Relaxed structures from a DFT study of a Ga vacancy near the interface of pseudomorphic Al0.5Ga0.5N on GaN(0001)

They can include metastable forms and reference structures, such as a clean host or a free molecule. Learned potentials proposed many of the starting structures, and made any amorphous part.

A periodic cell (Al40Ga119N160, charge +1), relaxed in r2SCAN:
319
Lattice="12.7344 0 0 0 11.0283 0 0 0 25.6158" pbc="T T T"
N 0.011 1.828 0.728
N 3.192 1.826 0.693
N 6.382 1.824 0.725
N 9.559 1.826 0.681
N 1.604 4.585 0.694
N 4.789 4.584 0.736
N 7.972 4.586 0.682
N 11.156 4.586 0.727
N 0.006 7.34 0.686
N 3.196 7.342 0.73
N 6.375 7.338 0.682
N 9.56 7.341 0.731
N 1.604 10.096 0.732
N 4.784 10.089 0.687
N 7.967 10.094 0.73
N 11.148 10.098 0.683
Ga 1.601 0.906 1.34
Ga 4.788 0.897 1.324
Ga 7.979 0.905 1.346
Ga 11.145 0.905 1.336
Ga 0.012 3.667 1.341
Ga 3.193 3.662 1.334
Ga 6.394 3.663 1.337
Ga 9.559 3.661 1.335
Ga 1.597 6.428 1.334
Ga 4.792 6.429 1.343
Ga 7.961 6.42 1.342
Ga 11.154 6.424 1.349
Ga 0 9.177 1.334
Ga 6.374 9.167 1.343
Ga 9.565 9.18 1.35
Ga 3.199 9.178 1.353
N 1.601 0.897 3.306
N 4.797 0.887 3.291
N 7.982 0.893 3.302
N 11.159 0.906 3.3
N 0.02 3.662 3.305
N 3.205 3.657 3.33
N 6.403 3.652 3.293
N 9.575 3.656 3.296
N 1.607 6.43 3.306
N 4.79 6.418 3.305
N 7.963 6.418 3.307
N 11.156 6.416 3.308
N 0.007 9.176 3.298
N 3.199 9.165 3.318
N 6.379 9.154 3.311
N 9.566 9.174 3.307
Ga 0.011 1.825 3.934
Ga 3.205 1.785 3.881
Ga 6.394 1.813 3.925
Ga 9.566 1.821 3.937
Ga 1.592 4.598 3.895
Ga 4.837 4.587 3.893
Ga 7.992 4.578 3.937
Ga 11.16 4.579 3.94
Ga 0.005 7.344 3.932
Ga 9.559 7.335 3.935
Ga 1.601 10.082 3.929
Ga 4.796 10.079 3.936
Ga 7.97 10.083 3.938
Ga 11.151 10.098 3.935
Ga 3.209 7.329 3.956
Ga 6.373 7.321 3.968
N 0.029 1.836 5.902
N 3.208 1.793 5.893
N 6.392 1.797 5.868
N 9.569 1.816 5.894
N 4.84 4.548 5.885
N 1.632 4.598 5.904
N 8.005 4.576 5.876
N 11.196 4.575 5.903
N 0.011 7.343 5.891
N 3.224 7.313 5.934
N 6.337 7.281 5.949
N 9.561 7.331 5.894
N 1.609 10.088 5.895
N 4.793 10.076 5.896
N 7.96 10.063 5.898
N 11.153 10.101 5.895
Ga 3.236 3.649 6.157
Ga 1.599 0.894 6.514
Ga 4.827 0.883 6.503
Ga 7.978 0.882 6.53
Ga 11.161 0.912 6.529
Ga 9.587 3.658 6.531
Ga 7.973 6.397 6.533
Ga 11.152 6.417 6.527
Ga 1.601 6.452 6.533
Ga 6.375 9.132 6.539
Ga 0.004 9.182 6.521
Ga 3.203 9.168 6.528
Ga 9.562 9.167 6.529
Ga 6.442 3.624 6.584
Ga 0.049 3.67 6.557
Ga 4.765 6.319 6.633
N 6.573 3.571 8.435
N 7.996 0.835 8.481
N 1.626 0.936 8.478
N 4.825 0.885 8.46
N 11.194 0.938 8.484
N 0.207 3.723 8.518
N 9.675 3.663 8.479
N 7.966 6.405 8.483
N 11.153 6.429 8.485
N 1.569 6.517 8.475
N 6.347 9.071 8.499
N 3.189 9.209 8.487
N 9.57 9.166 8.486
N 12.732 9.212 8.479
N 4.608 6.211 8.684
Ga 6.426 1.85 9.085
Ga 9.566 1.827 9.099
Ga 0.036 1.877 9.136
Ga 8.009 4.551 9.078
Ga 11.23 4.598 9.127
Ga 9.546 7.331 9.123
Ga 12.7 7.386 9.128
Ga 7.958 10.044 9.12
Ga 1.579 10.092 9.128
Ga 4.814 10.052 9.127
Ga 11.138 10.127 9.118
Ga 3.251 1.56 9.207
Ga 6.34 7.199 9.162
Ga 3.141 7.398 9.168
Ga 1.734 4.799 9.255
N 4.046 4.926 9.377
N 4.582 4.741 10.796
N 6.349 1.846 11.045
N 7.96 4.619 11.039
N 9.543 1.849 11.056
N 3.182 1.873 11.064
N 12.723 1.862 11.083
N 1.552 4.639 11.14
N 11.134 4.61 11.079
N 3.119 7.421 11.107
N 6.342 7.351 11.092
N 9.533 7.362 11.078
N 12.711 7.382 11.079
N 1.571 10.147 11.078
N 4.765 10.131 11.073
N 7.939 10.11 11.075
N 11.13 10.129 11.07
Ga 6.304 3.732 11.494
Ga 1.56 0.946 11.728
Ga 4.798 0.934 11.729
Ga 7.949 0.936 11.688
Ga 11.122 0.934 11.715
Ga 3.152 3.728 11.704
Ga 9.528 3.685 11.699
Ga 12.702 3.693 11.732
Ga 7.946 6.436 11.715
Ga 11.123 6.449 11.715
Ga 4.711 6.496 11.69
Ga 3.163 9.243 11.732
Ga 6.357 9.195 11.72
Ga 9.538 9.201 11.708
Ga 12.71 9.216 11.728
Ga 1.554 6.489 11.769
N 6.344 3.738 13.525
N 7.972 0.959 13.64
N 4.778 6.469 13.635
N 4.728 0.921 13.673
N 11.098 0.918 13.678
N 1.611 0.961 13.661
N 0.012 3.711 13.673
N 3.142 3.679 13.652
N 9.498 3.673 13.665
N 1.539 6.441 13.709
N 7.911 6.435 13.672
N 11.157 6.469 13.663
N 3.199 9.238 13.672
N 6.317 9.189 13.679
N 9.567 9.226 13.657
N 12.69 9.193 13.687
Ga 6.353 1.888 14.23
Al 7.921 4.607 14.214
Al 3.173 1.859 14.264
Al 9.533 1.856 14.255
Ga 12.715 1.856 14.289
Al 1.573 4.614 14.268
Ga 4.766 4.617 14.26
Ga 11.116 4.612 14.282
Ga 3.169 7.378 14.289
Al 6.349 7.366 14.253
Ga 9.532 7.369 14.279
Al 12.709 7.374 14.283
Ga 1.576 10.131 14.293
Al 4.765 10.13 14.272
Ga 7.943 10.131 14.272
Al 11.125 10.128 14.269
N 9.505 1.831 16.148
N 7.9 4.582 16.121
N 6.316 7.345 16.147
N 3.139 1.836 16.152
N 0.017 1.867 16.238
N 6.384 1.88 16.198
N 1.549 4.588 16.157
N 4.792 4.626 16.216
N 11.155 4.625 16.235
N 12.685 7.348 16.17
N 3.202 7.385 16.238
N 9.564 7.38 16.233
N 1.609 10.142 16.241
N 4.732 10.108 16.16
N 7.974 10.141 16.227
N 11.096 10.103 16.16
Al 1.586 0.937 16.807
Ga 4.762 0.935 16.797
Al 7.947 0.939 16.786
Ga 11.119 0.927 16.807
Ga 3.166 3.686 16.806
Al 6.358 3.692 16.791
Ga 9.52 3.684 16.793
Al 12.725 3.691 16.802
Ga 1.571 6.441 16.809
Al 4.768 6.448 16.799
Ga 7.933 6.433 16.791
Al 11.13 6.447 16.805
Al 3.178 9.209 16.806
Ga 6.348 9.196 16.802
Al 9.54 9.205 16.8
Ga 12.712 9.201 16.815
N 1.621 0.949 18.697
N 7.982 0.949 18.682
N 0.027 3.705 18.694
N 6.393 3.704 18.684
N 4.802 6.459 18.691
N 11.168 6.461 18.696
N 3.211 9.219 18.697
N 9.577 9.218 18.692
N 4.738 0.91 18.756
N 11.102 0.908 18.764
N 3.146 3.666 18.762
N 9.507 3.665 18.754
N 1.553 6.421 18.765
N 7.917 6.418 18.752
N 6.328 9.177 18.759
N 12.695 9.18 18.769
Al 3.175 1.843 19.335
Al 9.536 1.843 19.328
Ga 0 1.85 19.337
Ga 6.368 1.851 19.333
Al 1.581 4.599 19.336
Ga 4.777 4.606 19.335
Al 7.946 4.598 19.33
Ga 11.14 4.605 19.333
Ga 3.185 7.363 19.336
Al 6.356 7.354 19.33
Ga 9.547 7.362 19.331
Al 12.722 7.356 19.336
Ga 1.593 10.122 19.339
Al 4.766 10.115 19.331
Ga 7.958 10.122 19.33
Al 11.129 10.113 19.335
N 3.148 1.819 21.228
N 9.512 1.819 21.221
N 1.556 4.575 21.228
N 7.92 4.575 21.223
N 6.33 7.332 21.223
N 12.697 7.332 21.228
N 4.739 10.091 21.224
N 11.104 10.09 21.227
N 0.03 1.857 21.298
N 6.397 1.858 21.295
N 4.805 4.614 21.297
N 11.171 4.613 21.295
N 3.214 7.371 21.298
N 9.578 7.371 21.293
N 1.622 10.129 21.299
N 7.988 10.129 21.292
Al 1.596 0.922 21.868
Ga 4.766 0.914 21.866
Al 7.963 0.921 21.864
Ga 11.131 0.915 21.862
Al 0.003 3.679 21.867
Ga 3.174 3.672 21.867
Al 6.371 3.679 21.866
Ga 9.54 3.671 21.862
Ga 1.581 6.428 21.866
Al 4.779 6.436 21.866
Ga 7.949 6.428 21.863
Al 11.144 6.436 21.864
Al 3.188 9.193 21.865
Ga 6.357 9.185 21.861
Al 9.553 9.193 21.864
Ga 12.723 9.186 21.866
N 1.633 0.935 23.766
N 4.745 0.892 23.829
N 8 0.933 23.76
N 11.112 0.894 23.824
N 0.042 3.693 23.765
N 3.154 3.651 23.831
N 6.408 3.692 23.764
N 9.521 3.651 23.823
N 1.561 6.408 23.829
N 4.815 6.448 23.764
N 7.929 6.408 23.823
N 11.181 6.45 23.762
N 3.224 9.206 23.763
N 6.337 9.164 23.823
N 9.589 9.205 23.762
N 12.704 9.165 23.827
Ga 0.008 1.835 24.387
Al 3.186 1.83 24.4
Ga 6.379 1.833 24.386
Al 9.553 1.83 24.396
Al 1.595 4.588 24.401
Ga 4.786 4.592 24.391
Al 7.964 4.589 24.397
Ga 11.151 4.593 24.387
Al 0 7.345 24.398
Ga 3.193 7.35 24.388
Al 6.37 7.344 24.396
Ga 9.559 7.349 24.39
Ga 1.602 10.104 24.389
Al 4.779 10.098 24.399
Ga 7.967 10.104 24.39
Al 11.143 10.102 24.397

A periodic cell (Al40Ga119N160, charge +1), relaxed in r2SCAN:
319
Lattice="12.7344 0 0 0 11.0283 0 0 0 25.6158" pbc="T T T"
N -0.001 1.829 0.72
N 3.182 1.827 0.673
N 6.369 1.835 0.728
N 9.546 1.834 0.683
N 1.589 4.588 0.677
N 4.779 4.59 0.721
N 7.956 4.588 0.686
N 11.14 4.591 0.725
N 3.191 7.347 0.718
N 6.364 7.344 0.683
N 9.552 7.347 0.73
N 12.725 7.346 0.675
N 1.593 10.098 0.72
N 4.776 10.101 0.677
N 7.959 10.104 0.729
N 11.137 10.102 0.679
Ga 1.597 0.91 1.328
Ga 4.771 0.908 1.325
Ga 7.962 0.916 1.345
Ga 11.133 0.908 1.326
Ga 0.001 3.669 1.329
Ga 3.182 3.663 1.316
Ga 6.37 3.675 1.347
Ga 9.545 3.668 1.336
Ga 1.586 6.433 1.309
Ga 4.781 6.426 1.343
Ga 7.953 6.425 1.333
Ga 11.146 6.428 1.346
Ga 3.192 9.185 1.337
Ga 6.361 9.18 1.333
Ga 9.554 9.187 1.346
Ga 12.726 9.181 1.325
N 1.593 0.898 3.282
N 4.774 0.906 3.286
N 7.958 0.913 3.304
N 11.132 0.908 3.288
N 3.183 3.659 3.276
N 6.363 3.673 3.31
N 9.551 3.669 3.306
N 12.732 3.661 3.286
N 1.589 6.445 3.264
N 4.777 6.416 3.306
N 7.957 6.426 3.294
N 11.143 6.419 3.311
N 3.191 9.181 3.295
N 6.363 9.179 3.297
N 9.55 9.183 3.306
N 12.725 9.181 3.288
Ga 0.001 1.814 3.897
Ga 3.179 1.818 3.906
Ga 6.361 1.829 3.923
Ga 9.547 1.83 3.93
Ga 1.592 4.607 3.857
Ga 4.761 4.578 3.936
Ga 7.957 4.592 3.93
Ga 11.15 4.579 3.929
Ga 0 7.348 3.92
Ga 3.185 7.342 3.917
Ga 6.366 7.341 3.931
Ga 9.548 7.343 3.927
Ga 1.591 10.088 3.912
Ga 4.776 10.102 3.93
Ga 7.954 10.101 3.928
Ga 11.14 10.103 3.926
N 1.589 4.641 5.785
N 0.012 1.803 5.854
N 3.167 1.811 5.862
N 6.358 1.828 5.878
N 9.547 1.834 5.895
N 4.732 4.561 5.924
N 7.961 4.595 5.886
N 11.178 4.565 5.926
N 3.188 7.341 5.876
N 6.366 7.338 5.888
N 9.558 7.344 5.894
N 12.731 7.348 5.885
N 1.593 10.069 5.869
N 4.775 10.105 5.893
N 7.955 10.104 5.891
N 11.142 10.108 5.89
Ga 0.083 3.646 6.431
Ga 1.592 0.866 6.508
Ga 4.766 0.921 6.511
Ga 7.947 0.918 6.526
Ga 11.147 0.922 6.507
Ga 3.095 3.655 6.456
Ga 6.355 3.67 6.539
Ga 9.551 3.671 6.509
Ga 1.596 6.44 6.495
Ga 4.772 6.407 6.546
Ga 7.958 6.43 6.521
Ga 11.151 6.422 6.503
Ga 3.191 9.172 6.518
Ga 6.363 9.179 6.524
Ga 9.55 9.191 6.514
Ga 12.73 9.182 6.514
N 0.695 3.427 8.306
N 2.379 3.408 8.294
N 6.497 3.6 8.424
N 4.783 6.573 8.441
N 1.586 0.745 8.464
N 7.955 0.927 8.486
N 4.736 0.959 8.474
N 11.164 0.955 8.473
N 9.58 3.676 8.476
N 7.972 6.447 8.483
N 11.15 6.447 8.479
N 1.594 6.514 8.469
N 3.2 9.183 8.478
N 6.372 9.213 8.483
N 9.555 9.216 8.479
N 12.707 9.175 8.475
Ga 0.081 1.741 9.112
Ga 3.09 1.762 9.114
Ga 9.551 1.836 9.122
Ga 6.332 1.862 9.132
Ga 7.901 4.615 9.124
Ga 6.365 7.349 9.127
Ga 3.221 7.363 9.142
Ga 9.528 7.398 9.125
Ga 12.726 7.38 9.137
Ga 1.585 10.015 9.138
Ga 4.773 10.129 9.112
Ga 7.954 10.121 9.126
Ga 11.147 10.13 9.115
Ga 10.911 4.747 9.226
Ga 1.654 4.829 9.284
N 0.005 1.844 11.06
N 3.168 1.847 11.056
N 6.363 1.839 11.081
N 9.554 1.846 11.071
N 1.594 4.642 11.15
N 7.973 4.608 11.072
N 11.147 4.604 11.091
N 0.004 7.363 11.085
N 3.179 7.367 11.092
N 6.376 7.368 11.077
N 9.556 7.359 11.078
N 1.586 10.098 11.09
N 4.776 10.125 11.067
N 7.96 10.115 11.078
N 11.146 10.123 11.068
N 4.767 4.604 11.248
Ga 1.593 0.913 11.719
Ga 4.768 0.932 11.716
Ga 7.954 0.926 11.71
Ga 11.142 0.927 11.72
Ga 0.011 3.669 11.718
Ga 3.199 3.676 11.726
Ga 6.359 3.69 11.686
Ga 9.529 3.665 11.741
Ga 4.782 6.436 11.699
Ga 7.955 6.443 11.726
Ga 11.15 6.467 11.742
Ga 3.194 9.204 11.723
Ga 6.363 9.201 11.72
Ga 9.552 9.206 11.714
Ga 12.727 9.203 11.737
Ga 1.598 6.484 11.784
N 1.619 0.941 13.661
N 4.74 0.911 13.68
N 7.993 0.944 13.658
N 11.113 0.91 13.68
N 0.028 3.701 13.657
N 3.14 3.656 13.702
N 6.41 3.697 13.665
N 9.524 3.666 13.688
N 1.56 6.434 13.72
N 7.931 6.425 13.685
N 4.807 6.473 13.675
N 11.176 6.459 13.674
N 3.216 9.22 13.669
N 6.337 9.185 13.683
N 9.584 9.216 13.661
N 12.699 9.179 13.694
Ga 0.001 1.844 14.289
Al 3.181 1.841 14.277
Ga 6.368 1.846 14.279
Al 9.55 1.842 14.273
Al 1.59 4.602 14.279
Ga 4.779 4.604 14.263
Al 7.959 4.604 14.273
Ga 11.144 4.601 14.293
Ga 3.194 7.369 14.301
Al 6.369 7.365 14.271
Ga 9.548 7.364 14.291
Al 12.732 7.366 14.294
Ga 1.593 10.116 14.291
Al 4.777 10.121 14.273
Ga 7.96 10.119 14.283
Al 11.14 10.119 14.276
N 3.149 1.821 16.167
N 9.518 1.824 16.162
N 0.029 1.861 16.239
N 6.396 1.859 16.235
N 1.555 4.581 16.168
N 4.805 4.617 16.23
N 7.928 4.582 16.163
N 11.172 4.617 16.241
N 6.337 7.34 16.164
N 12.698 7.34 16.177
N 3.213 7.377 16.25
N 9.581 7.375 16.241
N 1.62 10.132 16.242
N 4.743 10.096 16.164
N 7.989 10.132 16.237
N 11.108 10.097 16.165
Al 1.595 0.926 16.811
Ga 4.768 0.919 16.812
Al 7.963 0.926 16.805
Ga 11.133 0.92 16.815
Al 0.004 3.683 16.812
Ga 3.178 3.677 16.808
Al 6.37 3.684 16.801
Ga 9.541 3.675 16.814
Ga 1.584 6.434 16.817
Al 4.782 6.438 16.804
Ga 7.95 6.434 16.813
Al 11.144 6.441 16.814
Al 3.189 9.201 16.811
Ga 6.359 9.192 16.812
Al 9.554 9.199 16.809
Ga 12.724 9.194 16.819
N 1.625 0.942 18.7
N 7.993 0.942 18.696
N 0.033 3.698 18.701
N 6.402 3.699 18.694
N 4.811 6.455 18.697
N 11.175 6.455 18.702
N 3.218 9.214 18.701
N 9.585 9.213 18.699
N 4.744 0.903 18.768
N 11.109 0.903 18.769
N 3.151 3.66 18.766
N 9.518 3.659 18.768
N 1.559 6.417 18.771
N 7.927 6.417 18.768
N 6.335 9.174 18.767
N 12.701 9.175 18.772
Ga 0.006 1.844 19.341
Al 3.179 1.838 19.337
Ga 6.375 1.846 19.338
Al 9.544 1.837 19.339
Al 1.587 4.594 19.338
Ga 4.783 4.601 19.337
Al 7.953 4.594 19.337
Ga 11.148 4.601 19.342
Ga 3.192 7.358 19.338
Al 6.362 7.352 19.337
Ga 9.556 7.359 19.341
Al 12.729 7.351 19.34
Ga 1.599 10.116 19.341
Al 4.772 10.109 19.338
Ga 7.966 10.117 19.34
Al 11.136 10.109 19.34
N 3.148 1.817 21.228
N 9.514 1.817 21.229
N 1.556 4.574 21.229
N 7.923 4.574 21.228
N 6.332 7.331 21.228
N 12.698 7.331 21.23
N 4.741 10.088 21.228
N 11.105 10.088 21.23
N 0.03 1.855 21.3
N 6.399 1.856 21.297
N 4.807 4.612 21.297
N 11.172 4.612 21.3
N 3.215 7.369 21.297
N 9.58 7.37 21.3
N 1.622 10.126 21.299
N 7.99 10.127 21.299
Al 1.596 0.92 21.865
Ga 4.767 0.913 21.864
Al 7.962 0.921 21.868
Ga 11.131 0.913 21.866
Al 0.003 3.678 21.867
Ga 3.175 3.67 21.864
Al 6.372 3.678 21.866
Ga 9.54 3.67 21.866
Ga 1.583 6.427 21.864
Al 4.781 6.434 21.864
Ga 7.949 6.427 21.867
Al 11.145 6.435 21.867
Al 3.188 9.192 21.864
Ga 6.359 9.184 21.866
Al 9.553 9.192 21.868
Ga 12.724 9.185 21.864
N 1.627 0.935 23.759
N 4.743 0.895 23.823
N 7.994 0.936 23.763
N 11.105 0.896 23.825
N 0.034 3.694 23.762
N 3.15 3.653 23.823
N 6.404 3.693 23.761
N 9.514 3.653 23.826
N 1.557 6.411 23.824
N 7.924 6.409 23.827
N 4.813 6.45 23.759
N 11.175 6.45 23.761
N 3.22 9.208 23.759
N 6.334 9.166 23.825
N 9.584 9.207 23.763
N 12.698 9.167 23.823
Ga 0.003 1.836 24.383
Al 3.181 1.831 24.39
Ga 6.372 1.838 24.388
Al 9.546 1.834 24.397
Al 1.589 4.59 24.392
Ga 4.782 4.595 24.383
Al 7.955 4.59 24.399
Ga 11.144 4.595 24.386
Al 6.364 7.346 24.397
Al 12.728 7.347 24.391
Ga 3.192 7.352 24.381
Ga 9.555 7.351 24.39
Ga 1.596 10.106 24.382
Al 4.774 10.103 24.393
Ga 7.963 10.108 24.39
Al 11.137 10.104 24.395

A periodic cell (Al40Ga119N160, charge +1), relaxed in r2SCAN:
319
Lattice="12.7344 0 0 0 11.0283 0 0 0 25.6158" pbc="T T T"
N 0.002 1.837 0.728
N 3.182 1.834 0.681
N 6.37 1.836 0.727
N 9.55 1.835 0.683
N 1.59 4.591 0.682
N 4.778 4.593 0.725
N 7.958 4.592 0.681
N 11.145 4.594 0.728
N 6.366 7.349 0.681
N 12.733 7.35 0.682
N 3.186 7.351 0.727
N 9.554 7.352 0.727
N 1.594 10.107 0.729
N 4.774 10.104 0.681
N 7.961 10.108 0.728
N 11.142 10.107 0.684
Ga 1.597 0.919 1.346
Ga 4.771 0.912 1.33
Ga 7.966 0.92 1.345
Ga 11.138 0.914 1.335
Ga 0.006 3.677 1.346
Ga 3.179 3.67 1.33
Ga 6.373 3.677 1.342
Ga 9.547 3.671 1.333
Ga 1.587 6.428 1.331
Ga 4.782 6.433 1.341
Ga 7.956 6.429 1.329
Ga 11.149 6.435 1.346
Ga 3.19 9.19 1.345
Ga 6.363 9.184 1.333
Ga 9.557 9.192 1.346
Ga 12.73 9.185 1.335
N 1.593 0.917 3.304
N 4.773 0.912 3.291
N 7.962 0.918 3.303
N 11.141 0.917 3.299
N 0.002 3.675 3.304
N 3.182 3.672 3.293
N 6.37 3.674 3.3
N 9.551 3.672 3.296
N 1.589 6.431 3.293
N 4.777 6.43 3.301
N 7.959 6.432 3.29
N 11.145 6.433 3.304
N 3.185 9.188 3.305
N 6.365 9.187 3.296
N 9.553 9.191 3.304
N 12.732 9.188 3.298
Ga 0 1.836 3.932
Ga 3.186 1.833 3.929
Ga 6.364 1.833 3.923
Ga 9.551 1.837 3.935
Ga 1.593 4.595 3.929
Ga 4.774 4.59 3.923
Ga 7.961 4.597 3.926
Ga 11.142 4.594 3.93
Ga 3.182 7.346 3.926
Ga 6.37 7.348 3.927
Ga 0.001 7.351 3.933
Ga 9.55 7.351 3.928
Ga 1.591 10.105 3.931
Ga 4.776 10.105 3.934
Ga 7.958 10.106 3.93
Ga 11.143 10.109 3.934
N 0.003 1.838 5.893
N 3.189 1.832 5.882
N 6.364 1.83 5.878
N 9.55 1.838 5.894
N 1.593 4.598 5.884
N 4.779 4.59 5.888
N 7.965 4.599 5.879
N 11.146 4.595 5.891
N 3.182 7.346 5.884
N 6.373 7.348 5.883
N 0.003 7.353 5.892
N 9.555 7.354 5.889
N 1.595 10.106 5.892
N 4.776 10.102 5.894
N 7.958 10.107 5.891
N 11.145 10.111 5.893
Ga 1.598 0.919 6.527
Ga 4.776 0.913 6.523
Ga 7.956 0.92 6.525
Ga 11.145 0.921 6.526
Ga 0.007 3.676 6.525
Ga 3.191 3.674 6.538
Ga 6.372 3.673 6.531
Ga 9.551 3.678 6.524
Ga 1.593 6.431 6.528
Ga 4.781 6.421 6.539
Ga 7.965 6.434 6.522
Ga 11.145 6.434 6.525
Ga 0.002 9.191 6.527
Ga 3.186 9.181 6.528
Ga 6.369 9.182 6.527
Ga 9.553 9.192 6.525
N 3.021 3.584 8.428
N 6.531 3.582 8.422
N 4.775 6.606 8.433
N 1.583 0.902 8.485
N 4.77 0.907 8.481
N 7.959 0.913 8.483
N 11.141 0.923 8.482
N 9.566 3.68 8.48
N 12.724 3.677 8.484
N 1.581 6.437 8.484
N 7.966 6.44 8.481
N 11.142 6.439 8.484
N 3.175 9.188 8.486
N 6.374 9.199 8.483
N 9.554 9.195 8.483
N 12.728 9.192 8.482
Ga 3.191 1.835 9.132
Ga 6.343 1.837 9.133
Ga 9.546 1.843 9.12
Ga 12.732 1.839 9.125
Ga 1.603 4.613 9.137
Ga 7.948 4.612 9.13
Ga 11.14 4.612 9.133
Ga 3.172 7.329 9.139
Ga 6.373 7.341 9.132
Ga 9.551 7.357 9.125
Ga 12.73 7.357 9.124
Ga 1.58 10.098 9.133
Ga 4.772 10.098 9.122
Ga 7.961 10.103 9.131
Ga 11.142 10.114 9.123
N 3.179 1.832 11.078
N 6.362 1.829 11.081
N 9.55 1.842 11.071
N 12.728 1.839 11.078
N 1.581 4.602 11.081
N 7.966 4.602 11.075
N 11.137 4.599 11.081
N 3.171 7.358 11.086
N 6.373 7.361 11.079
N 9.547 7.354 11.079
N 12.733 7.356 11.076
N 1.583 10.107 11.082
N 4.774 10.11 11.074
N 7.957 10.108 11.081
N 11.142 10.113 11.073
N 4.767 4.6 11.28
Ga 1.586 0.919 11.713
Ga 4.769 0.918 11.725
Ga 7.96 0.92 11.711
Ga 11.137 0.92 11.721
Ga 3.17 3.672 11.705
Ga 6.372 3.675 11.684
Ga 9.549 3.676 11.722
Ga 12.729 3.677 11.714
Ga 1.584 6.436 11.73
Ga 4.774 6.446 11.696
Ga 7.957 6.436 11.726
Ga 11.141 6.438 11.716
Ga 3.18 9.196 11.715
Ga 6.364 9.195 11.724
Ga 9.552 9.193 11.714
Ga 12.727 9.19 11.726
N 1.617 0.937 13.661
N 4.74 0.901 13.686
N 7.989 0.939 13.66
N 11.108 0.903 13.683
N 0.025 3.696 13.662
N 3.138 3.654 13.694
N 6.403 3.692 13.664
N 9.519 3.66 13.683
N 1.555 6.419 13.689
N 7.927 6.419 13.686
N 4.802 6.466 13.673
N 11.171 6.454 13.663
N 3.21 9.213 13.663
N 6.335 9.178 13.685
N 9.58 9.211 13.662
N 12.698 9.174 13.687
Al 3.178 1.834 14.269
Ga 6.366 1.836 14.279
Al 9.549 1.84 14.269
Ga 12.731 1.841 14.283
Al 1.583 4.597 14.27
Ga 4.771 4.597 14.261
Al 7.962 4.599 14.267
Ga 11.14 4.598 14.284
Ga 3.177 7.36 14.284
Al 6.37 7.36 14.269
Ga 9.551 7.356 14.284
Al 12.729 7.355 14.273
Ga 1.587 10.112 14.284
Al 4.772 10.11 14.271
Ga 7.96 10.113 14.283
Al 11.139 10.112 14.271
N 3.147 1.819 16.163
N 9.515 1.82 16.162
N 0.026 1.856 16.238
N 6.394 1.856 16.235
N 1.555 4.577 16.164
N 4.802 4.613 16.228
N 7.924 4.577 16.161
N 11.169 4.614 16.239
N 6.333 7.335 16.163
N 12.698 7.335 16.165
N 3.209 7.371 16.239
N 9.578 7.371 16.239
N 1.618 10.128 16.239
N 4.74 10.091 16.163
N 7.986 10.128 16.238
N 11.107 10.092 16.163
Al 1.592 0.923 16.805
Ga 4.764 0.916 16.808
Al 7.962 0.923 16.804
Ga 11.132 0.915 16.81
Al 0.001 3.679 16.806
Ga 3.174 3.673 16.806
Al 6.367 3.681 16.799
Ga 9.541 3.672 16.809
Ga 1.58 6.43 16.81
Al 4.777 6.435 16.799
Ga 7.949 6.43 16.809
Al 11.144 6.437 16.806
Al 3.185 9.196 16.806
Ga 6.357 9.188 16.81
Al 9.553 9.194 16.806
Ga 12.723 9.187 16.811
N 1.624 0.94 18.698
N 7.991 0.94 18.696
N 0.032 3.696 18.698
N 6.399 3.697 18.693
N 4.808 6.453 18.694
N 11.175 6.454 18.698
N 3.216 9.21 18.698
N 9.583 9.211 18.698
N 4.742 0.901 18.766
N 11.108 0.901 18.767
N 3.15 3.658 18.765
N 9.516 3.658 18.767
N 1.558 6.415 18.767
N 7.925 6.415 18.766
N 6.333 9.172 18.767
N 12.7 9.172 18.768
Ga 0.005 1.843 19.338
Al 3.177 1.836 19.335
Ga 6.373 1.843 19.336
Al 9.544 1.836 19.336
Al 1.586 4.592 19.335
Ga 4.781 4.599 19.335
Al 7.952 4.592 19.335
Ga 11.148 4.6 19.338
Al 6.36 7.349 19.334
Ga 3.19 7.356 19.336
Ga 9.556 7.357 19.337
Al 12.728 7.35 19.337
Ga 1.597 10.114 19.338
Al 4.769 10.107 19.335
Ga 7.965 10.114 19.337
Al 11.136 10.107 19.337
N 3.147 1.817 21.228
N 9.514 1.817 21.228
N 1.555 4.574 21.228
N 7.922 4.574 21.227
N 6.33 7.331 21.227
N 12.698 7.331 21.229
N 4.739 10.088 21.228
N 11.106 10.088 21.229
N 0.03 1.855 21.299
N 6.397 1.856 21.297
N 4.805 4.612 21.297
N 11.172 4.612 21.299
N 3.214 7.369 21.297
N 9.58 7.37 21.298
N 1.622 10.127 21.299
N 7.989 10.127 21.298
Al 1.595 0.921 21.866
Ga 4.765 0.913 21.864
Al 7.962 0.921 21.866
Ga 11.133 0.913 21.865
Al 0.003 3.678 21.866
Ga 3.174 3.67 21.864
Al 6.37 3.678 21.865
Ga 9.541 3.67 21.865
Ga 1.582 6.427 21.865
Al 4.779 6.435 21.865
Ga 7.949 6.427 21.864
Al 11.146 6.435 21.866
Al 3.187 9.192 21.866
Ga 6.357 9.184 21.864
Al 9.554 9.192 21.866
Ga 12.724 9.184 21.865
N 1.627 0.938 23.763
N 4.741 0.897 23.825
N 7.994 0.938 23.762
N 11.108 0.898 23.826
N 0.035 3.695 23.763
N 3.149 3.654 23.825
N 6.403 3.695 23.762
N 9.516 3.655 23.825
N 1.557 6.412 23.826
N 7.925 6.412 23.825
N 4.811 6.452 23.761
N 11.178 6.452 23.762
N 3.219 9.209 23.762
N 6.333 9.169 23.825
N 9.586 9.21 23.763
N 12.7 9.169 23.826
Ga 0.004 1.839 24.388
Al 3.18 1.834 24.396
Ga 6.372 1.839 24.387
Al 9.548 1.835 24.397
Al 1.589 4.592 24.396
Ga 4.78 4.596 24.386
Al 7.956 4.592 24.395
Ga 11.147 4.596 24.388
Al 6.364 7.349 24.395
Al 12.731 7.349 24.396
Ga 3.188 7.353 24.387
Ga 9.556 7.354 24.387
Ga 1.596 10.11 24.388
Al 4.772 10.105 24.395
Ga 7.963 10.11 24.388
Al 11.14 10.106 24.398
